Simulation summary

L12 Cu3Au (Pm-3m), neutral vacant gold site (VAu), 32-atom supercell, Cu-rich conditions
functional: DFT (r2SCAN)
E_form: 1.46 eV

ordered In0.5Al0.5As (R3m), neutral vacant arsenic site (VAs) (next to 1 Al and 3 In), relative to the pure elements, supercell of 32 atoms
functional: DFT (PBE)
remark: doubtful: it includes the strain energy of another functional's geometry
E_form: 2.05 eV

ordered SnPtS0.5Se3.5 (P3m1), neutral native selenium interstitial (Se(i)), relative to the pure elements, supercell of 36 atoms
functional: vdW-DF-cx
remark: doubtful: it includes the strain energy of another functional's geometry
E_form: 2.15 eV

Al6PAs5 (P3m1), neutral phosphorus on the arsenic site (PAs) (site 4 of 5), relative to the pure elements, supercell of 36 atoms
functional: PBEsol+D3(BJ)
remark: doubtful: it includes the strain energy of another functional's geometry
E_form: -0.27 eV

Cr3Si-type Ti3Hg, neutral mercury on the titanium site (HgTi), 32-atom supercell, Ti-rich conditions
functional: DFT (PBE)
E_form: 1.63 eV

GaAl3PAs3 (R3m), neutral As vacancy (site 2 of 3), 32-atom cell, from the pure elements
functional: MACE-MPA-0 (machine-learned potential)
E_form: 3.43 eV

B2AsSb (R3m), neutral vacant arsenic site (VAs), relative to the pure elements, supercell of 28 atoms
functional: DFT (PBEsol)
E_form: 5.64 eV

WSeTe, neutral vacant selenium site (VSe) in a sheet, relative to the pure elements, supercell of 36 atoms
functional: DFT (PBEsol)
E_form: 3.16 eV

ordered Hf0.4Zr0.6N (C2/m), neutral native nitrogen interstitial (N(i)), relative to the pure elements, supercell of 30 atoms
functional: PET-OMAD-S (machine-learned potential)
E_form: 3.17 eV

LaPd2Ga3 (P6/mmm), neutral palladium on the gallium site (PdGa), relative to the pure elements, supercell of 36 atoms
functional: DFT (PBEsol)
E_form: -0.04 eV

Tl2O, neutral vacant thallium site (VTl) in a sheet, 36-atom supercell, O-rich conditions
functional: r2SCAN+D3(BJ)-ATM
remark: doubtful: it includes the strain energy of another functional's geometry
E_form: 0.65 eV

MoSi2C3 (P3m1), neutral copper in an interstitial position (Cu(i)), relative to the pure elements, supercell of 24 atoms
functional: optB86b-vdW
remark: doubtful: it includes the strain energy of another functional's geometry
E_form: 2.74 eV